{"compound": "PbPt5Si", "space_group": "P4/mmm, #123", "method": "r2SCAN meta-GGA", "density of states at the Fermi energy [per eV per atom]": 0.16}
{"compound": "Heusler ScCu2In", "space_group": "Fm-3m", "method": "r2SCAN meta-GGA", "density of states at the Fermi energy [per eV per atom]": 0.36}
{"compound": "CuCaSr3", "space_group": "P2_1/m, #11", "method": "r2SCAN meta-GGA", "density of states at the Fermi energy [per eV per atom]": 0.71}
{"compound": "YInBi2", "space_group": "P4/mmm", "method": "r²SCAN+rVV10", "density of states at the Fermi energy [per eV per atom]": 0.56}